Calculated properties

orthorhombic AlInN₂ (100) [wurtzite (11-20)]/orthorhombic ZnSb (100) interface | r2SCAN+rVV10 with HSE06 band edges | valence offset (film less substrate): -2.22 eV | conduction offset (film less substrate): -0.28 eV
tetragonal CdSnAs₂ (110)/rhombohedral Sb₂TeSe₂ (0001) interface | r2SCAN+rVV10 with HSE06 band edges (remark: this method missed its lab check) | valence offset (film less substrate): 0.02 eV | conduction offset (film less substrate): -0.13 eV
F-43m CuBr(100) on P-4m2 InGaAs2(001) [zincblende (100)], fit 3 | HSE06 (remark: not checked against measurements) | valence offset (film less substrate): 0.18 eV
γ-AgI (100)/chalcopyrite ZnSnSb₂ (100) interface, coincidence cell 3 | r2SCAN+rVV10 with dielectric-dependent hybrid r2SCAN band edges (remark: not checked against measurements) | valence offset (film less substrate): -1.19 eV | conduction offset (film less substrate): 1.46 eV